{"formula": "Al (aluminum)", "sg": "Fm-3m", "case": "cleavage along a (111) plane doped with P at Al sites, 3.63 P atoms/nm² (1 per 4 primitive surface cells), charge-neutral supercell, cleaved between atomic layers 2.30 Å apart", "xc": "r2SCAN+rVV10 on r2SCAN geometries", "remark": "the same calculation in r2SCAN missed its lab check", "change in relaxed cleavage energy per phosphorus atom (energy of segregation from the crystal to the cleaved surface, negative means embrittlement) [eV]": -0.85, "relative shift of the relaxed separation work from the pure-crystal value [%]": -22.3}